A bromine dopant on an oxygen site in tetragonal HfO2 was studied in DFT-HSE06 (remark: this charge state isn't settled), where its distance from the Br atom to its nearest neighbour, O (charge +3) equals 1.82 Å, its displacement of the Br atom from the lattice site (charge +3) equals 0.35 Å, its distance from the Br atom to its nearest neighbour, Hf (charge +1) equals 2.49 Å, its displacement of the Br atom from the lattice site (charge +1) equals 0.43 Å, its distance from the Br atom to its nearest neighbour, Hf (charge -1) equals 2.53 Å and its displacement of the Br atom from the lattice site (charge -1) equals 0.41 Å.
initially bare bixbyite In2O3(111), after adsorbing 6.8 H per nm² (1.78 nm² cell) was studied in r2SCAN+rVV10 (remark: a rebuilt layer, which a real surface needn't reach; electrons probably enter the slab's conduction band, so it's sensitive to the cell and method), where its mean Bader charge before the modification (surface O bonded to 1 H of the added atoms) equals -1.24 e, its mean Bader charge after the modification (surface O bonded to 1 H of the added atoms) equals -1.27 e, its mean length of the intact back bonds to In before the modification (surface O bonded to 1 H of the added atoms) equals 2.133 Å and its mean length of the intact back bonds to In after the modification (surface O bonded to 1 H of the added atoms) equals 2.258 Å.
Ta((CH3)3CN)(N(CH3)2)3(NH) adsorbed on N-terminated ε-TaN(10-11) was studied in RPBE//rev-vdW-DF2 (remark: the same calculation in rev-vdW-DF2 missed its lab check), where its formation energy (against Ta(s), CH4(g), NH3(g) and H2(g)) equals 8.37 eV.
The reaction H(g) → H(surface) on initially bare diamond(100), with symmetric dimers (2×1), after adsorbing 23.7 H per nm² (1.01 nm² cell) was studied in RPBE//r2SCAN+rVV10 (remark: r2SCAN+rVV10 missed its lab check on metals; a rebuilt layer, which a real surface needn't reach; r2SCAN+rVV10's magnetism here may be an artefact), where its mean reaction energy (from zero up to this coverage) equals -3.44 eV.
Within r2SCAN + defect scattering theory, interstitial O in Al3Sc in Pm-3m (remark: not checked against measurements) is found to have a residual resistivity in the dilute limit of 15.5 μΩ cm per at.%.
Within rev-vdW-DF2 on r2SCAN+rVV10 geometries, the reaction Si-Si + NH3 → Si-NH2 + H-Si of one molecule with one Si-Si bond in hydrogenated amorphous silicon (a-Si:H) containing 10% hydrogen (H12Si108 supercell) (cleaving one typical 2.33 Å bond, attacked Si 4-fold and leaving Si 4-fold coordinated by Si, angles to the bond at the leaving atom 98°, 99° and 102°) (remark: barely checked against measurements; a learned potential made the glass; other bonds change too; probably about 0.2 eV too low, to judge by coupled cluster on molecules) is found to have an activation barrier (from the molecule's lowest state beside the bond) of 4.52 eV.
Within rev-vdW-DF2 on r2SCAN+rVV10 geometries, Na adatom on a free-standing 1H-MoS2 monolayer with a V_S2 column vacancy (top and bottom S of the same column missing) (remark: not checked against measurements) is found to have a barrier to pass through the sheet from where it lands of 6.22 eV.
The model's 13 O atoms bonded to three Zn and one Al in the ZnO in a stack of Al2O3 (amorphous) on (11-20) ZnO was studied in PBEsol on HSE06 geometries (remark: atoms' shifts narrowly missed their lab check; one small model of the interface), where its mean initial-state O 1s binding-energy shift (relative to the mean line inside the ZnO) equals 0.05 eV, its lowest initial-state O 1s binding-energy shift (relative to the mean line inside the ZnO) equals -0.43 eV and its highest initial-state O 1s binding-energy shift (relative to the mean line inside the ZnO) equals 0.31 eV.
An ordered monolayer of the thiol C12H23F3S (R-SH → RS* + ½ H2, R = 12,12,12-trifluorododecyl) on clean Cu(111) (3.04 molecules/nm², 1 per cell) was studied in r2SCAN+rVV10 on rev-vdW-DF2 geometries (remark: not checked against measurements; without the metal adatoms that real thiolates bind), where its reaction energy per molecule (from the uncoated surface and the gas, negative if favourable) equals -2.44 eV.
a single selenium vacancy in a freestanding 2H-WSe2 monolayer at a biaxial tensile strain of 4% was studied in dielectric-dependent range-separated hybrid r2SCAN, where its most stable charge with Fermi level in mid gap equals 0.00 e, its highest stable charge equals 0.00 e and its lowest stable charge equals -1 e.
Within ωB97M-V/SMD//B3LYP-D4 with no outer waters, [HfF4(OH)2]²⁻ dissolved in water (S = 0 state in an octahedral environment) is found to have a Wiberg bond order from Hf to F of 0.56 and a Wiberg bond order from Hf to hydroxide of 0.69.
a 4-atom Al cluster on bare α-Al2O3(0001) (lowest heaped or upright form) was studied in r2SCAN+rVV10, where its shortest Al-Al distance within the cluster equals 2.44 Å, its shortest distance to a surface O atom equals 1.84 Å, its net Hirshfeld spin moment on the cluster equals 0.0 μB and its adhesion energy against the free cluster frozen in this shape (positive if bound) equals 6.52 eV.
The band of the twist of BH2 bonded to Ge and Si (mixed with the wag of H bonded to B and Si; one mode per cell) at the reacting site after the step B2H6(g) → BH3* + BH3(g) (at the two atoms of one dimer (bare Si and bare Ge)) on Si(001)-2×1 with all other surface sites capped by H (A_cell = 2.4 nm²) was studied in rev-vdW-DF2 (remark: the product may have lower forms), where its harmonic wavenumber equals 926 cm-1.
Within r2SCAN with a full core hole, an O atom (neighbours Zn at 2.04 Å (which has 4 O), Zn at 2.07 Å (4 O), In at 2.15 Å (5 O), In at 2.21 Å (6 O); 2.74 Å from the defect) at an O vacancy (charge 0; the missing O was bonded to 2 In and 2 Zn; nearest metals Zn at 1.6 Å, In at 2.0 Å, Zn at 2.1 Å, In at 2.3 Å and Zn at 3.4 Å) in amorphous In-Zn mixed oxide with a molar In-to-Zn ratio of 1:1 (broadened by 1 eV, energy scale aligned to the experimental peak of ZnO) (remark: such values missed their lab check; a learned potential made the glass; it may ionize in a larger cell) is found to have an onset of the O K-edge absorption (where the cross-section reaches 0.25 Mb) of 531.31 eV, a centroid of the O K-edge absorption (over 528 to 548 eV) of 538.22 eV, a peak energy of the O K-edge absorption (1st of 2 peaks) of 533.2 eV and a peak energy of the O K-edge absorption (2nd of 2 peaks) of 537.2 eV.
A silicon self-interstitial in tetragonal Pt2 Si1 in I4/mmm, No. 139 was studied in LAK + defect scattering theory (remark: not checked against measurements), where its residual resistivity in the dilute limit (averaged over directions) equals 6.57 μΩ cm per at.%.
Within transition-state theory with Eckart tunneling on r2SCAN-D4//ωB97X-D3(BJ), the gas-phase reaction SiCl3(CH2CH2CH3) + SiF(OH)(OSiH3)2 → SiCl2(CH2CH2CH3)(OSiF(OSiH3)2) + HCl (second reactant: a molecular model of a silanol beside a fluoride; surface modeled: silica) (remark: not checked against measurements; part of the path wasn't followed, so the barrier may be higher) is found to have a log10 of the rate constant in cm³ molecule⁻¹ s⁻¹ (100 °C, high-pressure limit) of -26.2, a log10 of the rate constant in cm³ molecule⁻¹ s⁻¹ (200 °C, high-pressure limit) of -24.4, a log10 of the rate constant in cm³ molecule⁻¹ s⁻¹ (300 °C, high-pressure limit) of -23.2 and a log10 of the rate constant in cm³ molecule⁻¹ s⁻¹ (400 °C, high-pressure limit) of -22.3.
The nitrogen monovacancy (V_N) in Ga1 N1 (N_defect = 1e20 cm^-3, charge state +3, free-carrier scattering omitted) was studied in PBEsol (partly with r2SCAN force constants) + T-matrix and Boltzmann transport (remark: the same calculation in r2SCAN missed its lab check on dopants that give free carriers; the defect's scattering is probably a little low; a lower structure may have been missed; this charge state may not be the stable one), where its mean phonon-defect scattering rate (1 THz) equals 0.28 ns⁻¹, its mean phonon-defect scattering rate (1.5 THz) equals 1.5 ns⁻¹, its mean phonon-defect scattering rate (2 THz) equals 5.7 ns⁻¹, its mean phonon-defect scattering rate (3 THz) equals 78 ns⁻¹, its mean phonon-defect scattering rate (4 THz) equals 120 ns⁻¹ and its mean phonon-defect scattering rate (6 THz) equals 74 ns⁻¹.
A free-standing 0.58 nm diameter [0001] nanowire of Co in P63/mmc (10 atoms per repeat) was studied in RPBE on rescaled PBEsol geometries (remark: not checked against measurements), where its excess energy over the bulk crystal (0 K) equals 1.091 eV/atom and its excess energy per nominal surface area (0 K) equals 2.32 J/m².
self-trapped holes (a peroxide at charge +2) in amorphous Ga2O3 (on atoms within a few Å of an O site at the top of the valence band, originally bonded to Ga at 1.78 Å, Ga at 1.78 Å) was studied in DFT-r2SCAN (remark: a learned potential made the glass; not checked against measurements, and a related check on crystals missed; a single hole may be bound too weakly; one site in one model), where its effective correlation energy U equals -0.08 eV.
adsorbed CH3CC on W(110) was studied in r2SCAN+rVV10//rev-vdW-DF2 (remark: the same calculation in rev-vdW-DF2 missed its lab check), where its formation energy (against CH4(g) and H2(g)) equals 1.17 eV.
Within DD-RSH-CAM, a tungsten dopant on a carbon site in 3C-SiC (remark: a charge may not be stable; a further charge may be stable) is found to have a highest stable charge of 4 e.
The reaction SiMe2Cl2 → SiC2H6Cl* + Cl* (SiMe2Cl2 = dichlorodimethylsilane) on amorphous Si3N4 surface with 4.3 NH2 nm⁻² and 4.3 NH nm⁻² (slab cell with a surface area of 1.16 nm²) was studied in r2SCAN+rVV10 (remark: its edge-sharing tetrahedra may be unusually reactive; one patch of a glass that a learned potential made; the slab has a lower form), where its length of the new Si-N bond in the product equals 1.81 Å.
Within r2SCAN-D4//ωB97X-D3(BJ), Mo(CO)5 + HCl → MoHCl(CO)5 (gas phase, oxidative addition) (remark: the same calculation in ωB97M-V missed its lab check on activation energies; part of the path wasn't followed, so the barrier may be higher) is found to have an activation enthalpy at 298 K (from separated reactants, singlet path) of -12.5 kJ/mol.
a (110) superlattice of rutile TiO2 and SnO2 (1 and 1 cation planes in turn, stress-free, space group Pm, the ideal rutile cell's axes a ≤ b) was studied in DFT (LDA) (remark: not checked against measurements), where its lattice constant a equals 4.666 Å, its lattice constant b equals 4.666 Å, its lattice constant c equals 3.058 Å, its volume per formula unit equals 33.28 Å³ and its largest deviation of a cell angle from 90° equals 0.9 degrees.